Simulation summary

When an O atom (bonded to 4 In at 2.03 to 2.35 Å) in a-InGaZnO (In:Ga:Zn = 2:1:3) (undefected host, quenched structure no. 2) is calculated with r²SCAN with semicore states (remark: such values missed their lab check; a learned potential made the glass), the ¹⁷O quadrupolar coupling constant C_Q is -1.64 MHz.
When an O atom (of a hydroxyl; neighbours Ga at 1.84 Å (which has 4 O), In at 2.12 Å (5 O); H at 1.018 Å; 1.02 Å from the defect) at interstitial H (charge -1; as a hydroxyl; nearest metals Ga at 2.4 Å, Zn at 2.5 Å, In at 2.6 Å, Zn at 2.7 Å and Ga at 3.1 Å) in amorphous In-Ga-Zn oxide (In:Ga:Zn = 2:1:1) is calculated with LAK on r²SCAN geometries (remark: such values missed their lab check; a learned potential made the glass; metals trap two of the electrons, and in HSE06 such forms are almost never as stable as charge +1; includes a lasting rearrangement of the glass), the ¹⁷O quadrupolar coupling constant C_Q is 5.23 MHz and the electric field gradient asymmetry parameter is 0.44.
We ran r²SCAN on an O atom (bonded to 1 In and 2 Ga; 3.88 Å from the defect) at an O vacancy (charge 0; the missing O was bonded to 3 Ga; nearest metals Ga at 1.4 Å, Ga at 1.7 Å, Ga at 2.1 Å, Ga at 3.5 Å and Ga at 3.5 Å) in a-InGaZnO (In:Ga:Zn = 1:3:2) (remark: such values missed their lab check; a learned potential made the glass) and found that its ¹⁷O quadrupolar coupling constant C_Q is 3.25 MHz and its electric field gradient asymmetry parameter is 0.36.
We ran r²SCAN on an O atom (bonded to 3 Ga; 2.68 Å from the defect) at interstitial H (charge -1; as H on metal; nearest metals Ga at 1.6 Å, Ga at 1.7 Å, Ga at 2.9 Å, Ga at 3.1 Å and Ga at 3.2 Å) in amorphous In-Ga-Zn oxide (In:Ga:Zn = 1:4:1) (remark: such values missed their lab check; a learned potential made the glass; usually not the lowest form at this charge) and found that its ¹⁷O quadrupolar coupling constant C_Q is 4.89 MHz and its electric field gradient asymmetry parameter is 0.10.
When an O atom (bonded to 2 Ga and 1 Zn; 3.27 Å from the defect) at an O vacancy (charge 0; the missing O was bonded to 2 In, 1 Ga and 1 Zn; nearest metals Zn at 1.7 Å, Ga at 1.7 Å, In at 2.6 Å, In at 3.0 Å and In at 3.7 Å) in a-InGaZnO (In:Ga:Zn = 3:2:1) is calculated with LAK on r²SCAN geometries (remark: such values missed their lab check; a learned potential made the glass), the ¹⁷O quadrupolar coupling constant C_Q is 4.19 MHz.
We ran r²SCAN on an O atom (bonded to 1 Ga and 2 Zn; 3.32 Å from the defect) at an O vacancy holding one H (charge +1; as H on metal; the missing O was bonded to 1 In, 2 Ga and 1 Zn; nearest metals Ga at 1.8 Å, Zn at 2.1 Å, In at 2.3 Å, Ga at 2.3 Å and Ga at 3.4 Å) in amorphous InGaZnO₄ (remark: such values missed their lab check; a learned potential made the glass) and found that its ¹⁷O quadrupolar coupling constant C_Q is -4.36 MHz and its electric field gradient asymmetry parameter is 0.28.
When an O atom (bonded to 3 In and 1 Ga; 3.76 Å from the defect) at an O vacancy holding one H (charge +1; as H on metal; the missing O was bonded to 2 In and 2 Zn; nearest metals Zn at 1.8 Å, Zn at 1.9 Å, In at 2.0 Å, In at 2.6 Å and In at 3.7 Å) in amorphous In-Ga-Zn oxide (In:Ga:Zn = 4:2:3) is calculated with r²SCAN (remark: such values missed their lab check; a learned potential made the glass), the ¹⁷O quadrupolar coupling constant C_Q is 2.34 MHz and the electric field gradient asymmetry parameter is 0.19.
We ran r²SCAN with semicore states on an O atom (bonded to 3 Ga at 1.86 to 1.92 Å) in a-InGaZnO (In:Ga:Zn = 2:3:1) (undefected host, quenched structure no. 1) (remark: such values missed their lab check; a learned potential made the glass) and found that its ¹⁷O quadrupolar coupling constant C_Q is 6.65 MHz.
When an O atom (bonded to 1 Ga and 3 Zn; 2.92 Å from the defect) at interstitial H (charge -1; as H on metal; nearest metals Zn at 1.6 Å, Zn at 1.6 Å, Zn at 2.6 Å, Zn at 2.8 Å and Zn at 3.5 Å) in amorphous ternary oxide containing gallium and zinc in a mole ratio of 1 to 2 is calculated with HSE06 on r²SCAN geometries (remark: such values missed their lab check; a learned potential made the glass; usually not the lowest form at this charge; includes a lasting rearrangement of the glass; the sign means little, as η is near 1), the ¹⁷O quadrupolar coupling constant C_Q is -2.86 MHz.
We ran HSE06 on r²SCAN geometries on an O atom (bonded to 2 Ga and 1 Zn; 2.89 Å from the defect) at an O vacancy holding two H (charge 0; as two H on metals; the missing O was bonded to 1 Ga and 3 Zn; nearest metals Zn at 2.0 Å, Zn at 2.1 Å, Ga at 2.6 Å, Zn at 2.8 Å and Zn at 3.3 Å) in a-InGaZnO (In:Ga:Zn = 1:3:6) (remark: such values missed their lab check; a learned potential made the glass) and found that its ¹⁷O quadrupolar coupling constant C_Q is 5.77 MHz.
We ran HSE06 on r²SCAN geometries on an O atom (bonded to 1 In and 2 Ga at 1.87 to 2.09 Å) in amorphous In-Ga-Zn oxide (In:Ga:Zn = 1:1:2) (defect-free, quenched sample 3) (remark: such values missed their lab check; a learned potential made the glass) and found that its ¹⁷O quadrupolar coupling constant C_Q is 3.96 MHz.
When an O atom (bonded to 2 In and 1 Ga; to 3 In and 1 Ga without the defect; 2.82 Å from the defect) at an O vacancy (charge +2; the missing O was bonded to 2 In and 2 Ga; nearest metals In at 2.2 Å, Ga at 2.4 Å, In at 2.5 Å, Ga at 2.6 Å and Ga at 3.4 Å) in amorphous In-Ga oxide (In:Ga = 3:1) is calculated with HSE06 on r²SCAN geometries (remark: such values missed their lab check; a learned potential made the glass; includes a lasting rearrangement of the glass), the ¹⁷O quadrupolar coupling constant C_Q is -5.38 MHz.
When an O atom (bonded to 3 In and 1 Zn; 2.50 Å from the defect) at an O vacancy (charge 0; the missing O was bonded to 3 In and 1 Zn; nearest metals Zn at 1.9 Å, In at 2.0 Å, In at 2.1 Å, In at 2.3 Å and In at 3.7 Å) in a-InGaZnO (In:Ga:Zn = 4:1:1) is calculated with LAK on r²SCAN geometries (remark: such values missed their lab check; a learned potential made the glass; it may ionize in a larger cell), the ¹⁷O quadrupolar coupling constant C_Q is 4.33 MHz.
We ran HSE06 on r²SCAN geometries on an O atom (bonded to 1 Ga and 3 Zn at 1.82 to 2.10 Å) in a-InGaZnO (In:Ga:Zn = 5:1:6) (undefected host, quenched structure no. 4) (remark: such values missed their lab check; a learned potential made the glass) and found that its ¹⁷O quadrupolar coupling constant C_Q is 4.19 MHz.
We ran LAK on r²SCAN geometries on an O atom (bonded to 3 In and 1 Zn; 3.94 Å from the defect) at interstitial H (charge +1; as a hydroxyl; nearest metals Zn at 2.3 Å, In at 2.6 Å, In at 2.7 Å, In at 2.7 Å and Zn at 3.0 Å) in a-InGaZnO (In:Ga:Zn = 5:1:3) (remark: such values missed their lab check; a learned potential made the glass) and found that its ¹⁷O quadrupolar coupling constant C_Q is -2.12 MHz.
When an O atom (bonded to 3 In and 1 Ga; 2.75 Å from the defect) at interstitial H (charge -1; as H on metal; nearest metals In at 1.9 Å, In at 2.0 Å, Ga at 2.6 Å, Ga at 3.1 Å and In at 3.1 Å) in amorphous In-Ga-Zn oxide (In:Ga:Zn = 2:2:1) is calculated with HSE06 on r²SCAN geometries (remark: such values missed their lab check; a learned potential made the glass; usually not the lowest form at this charge; the sign means little, as η is near 1), the ¹⁷O quadrupolar coupling constant C_Q is -2.74 MHz.